Computed values

LAK with a full core hole on r²SCAN geometries run on amorphous In-Ga-Zn oxide (In:Ga:Zn = 1:2:1), O atom (of a hydroxyl; neighbours Ga at 1.87 Å (which has 4 O), Zn at 2.02 Å (4 O); H at 0.970 Å; 0.97 Å from the defect) at interstitial H (charge +1; as a hydroxyl; nearest metals Ga at 2.5 Å, Zn at 2.5 Å, Zn at 2.6 Å, In at 2.8 Å and Ga at 3.0 Å), 1 eV broadening, energy scale calibrated to ZnO's measured peak (remark: not checked against measurements; a learned potential made the glass) finished: O K-edge absorption cross section at the 1st of 2 peaks = 1.09 Mb, σ_abs at O K-edge peak 2 of 2 = 1.34 Mb
DD-PBE0 on HSE06 geometries run on alpha-quartz SiO2, Li_i-C_Si complex, charge 0, spin 1/2, about C1 symmetry, nucleus: Si with 4 O at 1.60 to 1.66 Å, 2.69 Å from the atom with the most spin (remark: the isotropic part lacks core polarization) finished: isotropic ²⁹Si hyperfine parameter A_iso = -12.6 MHz, silicon-29 dipolar hyperfine coupling constant (A∥ − A_iso)/2 = -1.64 MHz
B3LYP-D4/C-PCM run on fourth transition state in the aqueous cleavage of the Si-Si bond of SiF3-SiH3 (a cluster model of silicon) by F⁻ with NH4⁺, 3 further explicit waters, etchant at 1 mol/L, its parts already together, associative path; at this point: 2 H transfers finished: silicon–silicon separation along the bond to the leaving group = 6.005 Å, magnitude of the unstable-mode frequency = 414 cm-1
harmonic transition-state theory on rev-vdW-DF2 run on reaction Al(EtCp)(CH3)2* → Al(CH3)2* + (EtCp)* on Al-terminated RuAl(100) (remark: this method missed its lab check on barriers; an adsorbate's ring lies on the surface, and has nearly left its metal) finished: log10 of the forward rate constant in s⁻¹ at 200 °C = 7.7, log10 of the forward rate constant in s⁻¹ at 300 °C = 8.5, log10 of the forward rate constant in s⁻¹ at 400 °C = 9.0
RPBE//rev-vdW-DF2 run on the reaction MoO2Cl2* + Al* → MoO2Cl* + AlCl* on Mo(110) precovered with 14.3 Al per nm², 1.12 nm² cell (remark: it may split as it lands; the barrier may be too low, as DFT didn't follow the whole path) finished: activation barrier from reactants adsorbed at infinite separation = 0.68 eV
r²SCAN+rVV10 run on β-PbF2 (111) surface, ligand transfer F* + Si(CH3)4 → CH3* + SiF(CH3)3, which hands CH3 to a top Pb atom (originally bonded to 7 F), 1.35 nm² supercell (remark: a surface atom is also pulled from its site; may include a rearrangement of the surface) finished: ZPVE correction to ΔE_rxn (separated products relative to separated reactants) = 0.00 eV
r²SCAN on r²SCAN+rVV10 geometries run on pristine Co(0001), C atom (bonded to 2 H and 2 C; one of 2 alike) of intact adsorbed tricarbonyl(1,3-cyclohexadiene)ruthenium, at a coverage of 1.19/nm² (remark: the hole is probably overscreened in this small cell; a charge-transfer final state, so the main line may lie higher) finished: Bader charge of C with the core hole (hole charge included) = -1.07 e, Bader electrons gained by the adsorbate upon core-hole creation (overestimates the charge transfer) = 0.79
DFT-r2SCAN run on cubic BP (1 1 1) surface (F-43m), 18.3 Å slab, cut between atomic planes 1.96 Å apart, with B outermost on one side and P on the other, reconstructed in a cell of 3.21 × 5.55 Å, on the side cut with P outermost, for the B atom 0.52 Å below the outermost atom (remark: may depend on the slab's thickness) finished: net Bader charge = 0.68 e, nearest B–P separation = 1.923 Å